* La2Ag6Zn (space group P-3m1): DFT-r2SCAN La 5d PDOS at EF (states/eV/La atom) 1.43, La 4f PDOS at EF (states/eV/La atom) 0.13, Ag 4d PDOS at EF (states/eV/Ag atom) 0.051, Zn 3d PDOS at EF (states/eV/Zn atom) 0.009
* AcUS4 (space group No. 15): r2SCAN+rVV10 shifted to the HSE06 gap index of refraction at 589 nm for light polarized perpendicular to the ab-plane 2.61, refractive index at 589 nm for light polarized along b 2.76, RI at 589 nm (along a) 2.97
* Tl2Ce2MnS6 (space group No. 12): r2SCAN+rVV10 shifted to the HSE06 gap refractive index at 589 nm for light polarized along b 2.55, index of refraction at 589 nm along a principal axis tilted 28° from a 2.71, refractive index at 11° from [001] at a wavelength of 589 nm 2.96
* CaEu2IrO6 (space group No. 14): DFT-r2SCAN site-resolved magnetic moment (Eu) 6.24 μB, site-resolved magnetic moment (Ir) -0.76 μB
* EuCr2F12 (space group No. 2): r2SCAN+U+rVV10 formation energy per atom -2.82 eV per atom
* C2H9N5O7 (space group P-1): r2SCAN with spin–orbit coupling electronic band gap at the r2SCAN+SOC level 2.05 eV
* HfB12 (space group No. 225): DFT-r2SCAN plasma energy 6.79 eV, root-mean-square Fermi velocity 12.2 ×10⁵ m/s, product of resistivity and mean free path 13.0 ×10⁻¹⁶ Ω m²
* W3Te2Se4 (space group No. 156): r2SCAN+rVV10 shifted to the HSE06 gap zero-frequency electronic refractive index 3.55, high-frequency dielectric constant ε∞ 12.6, n(589 nm) 4.17, birefringence in the long-wavelength limit 0.769, Δn at 589 nm 1.143, E_onset (direct absorption, α = 1/μm) 1.64 eV
* C2H7ClN4S (space group No. 14): DFT-HSE06 calculated bandgap energy 3.96 eV
* RbCeBe2Cl8 (space group No. 148): r2SCAN+U electron DOS mass mde 27 m₀, electron effective density of states (Nc) at 300 K 3.5e+21 cm^-3, energy distance to the next-lowest conduction band with the same spin orientation 0.00 eV, exchange splitting between the conduction band minima of the two spin channels 0.86 eV, effective hole mass for density of states calculations 22 m₀, effective density of states in the valence band at 300 K 2.7e+21 cm^-3
* Mn2PtTe6 (space group P-31m): r2SCAN+rVV10 Mn 3d PDOS at EF (states/eV/Mn atom) 0.26, Pt 5d PDOS at EF (states/eV/Pt atom) 0.15, Te 5s PDOS at EF (states/eV/Te atom) 0.014, Te 5p PDOS at EF (states/eV/Te atom) 0.42
* Ti8N5 (space group P-4m2): DFT-r2SCAN per-atom electron population of the occupied Ti(3d) states 2.7, occupied Ti 3d band centre relative to EF -2.59 eV, per-atom electron population of the occupied N(2p) states 4.2, occupied N 2p band centre relative to EF -5.46 eV
* Mn2FeGaO6 (space group No. 1): r2SCAN+U bulk-to-shear modulus ratio 2.63, longitudinal speed of sound 7.28 km/s, vt 3.66 km/s, average speed of sound 4.10 km/s, TD 564 K, theoretical minimum κL 1.7 W/(m·K)
* MnTeO4 (space group No. 65): DFT-HSE06 calculated bandgap energy 0.00 eV
* Y2Sn3Sb (space group I41/amd): DFT-r2SCAN CIE 1976 lightness 77, a* value 2, b* (CIELAB color) 5, CIELAB chroma C* 5
* TlV3O8 (space group No. 11): r2SCAN with spin–orbit coupling valence-band spin splitting 0.00 meV, valence-band spin-splitting constant 0.00 eV Å, energy separation of the spin-split conduction bands 0.00 meV, spin-splitting coefficient αCB 0.00 eV Å
* Ce2Fe2O5S2 (space group I4/mmm): DFT-r2SCAN formation energy per atom -2.32 eV per atom
* Pr7Co6Al7 (space group No. 127): DFT-r2SCAN distance between nearest cobalt atoms 2.34 angstrom, closest Co–Al contact distance 2.52 angstrom, closest Pr–Co contact distance 2.66 angstrom, closest Pr–Al contact distance 3.05 angstrom
* Rb2KUBr8 (space group P2/m): r2SCAN+U site-resolved magnetic moment (U) 1.27 μB
* CsNaHgTe2 (space group No. 119): r2SCAN+rVV10 EFG tensor eigenvalue Vzz for Cs 0.22 ×10²¹ V/m², EFG asymmetry parameter η at the Cs site 0.00, magnitude of the Cs quadrupole coupling constant 0.019 MHz, max. NQR freq. (Cs) 0.004 MHz, EFG tensor eigenvalue Vzz for Na -0.25 ×10²¹ V/m², EFG asymmetry parameter η at the Na site 0.00
* Pd8AsS2 (space group No. 12): DFT-r2SCAN closest Pd–S contact distance 2.31 angstrom, closest Pd–As contact distance 2.52 angstrom
* TaVMn2 (space group No. 123): DFT-r2SCAN wavelength of the dip in reflectivity 470 nm, dip reflectance 60 %
* Ca2ScPt7As3 (space group I-4m2): DFT-r2SCAN CIE 1976 lightness 79, a* value -1, b* (CIELAB color) 6, CIELAB chroma C* 6
* GdTmCl6 (space group C2): r2SCAN+rVV10 closest Tm–Cl contact distance 2.59 angstrom, closest Gd–Cl contact distance 2.67 angstrom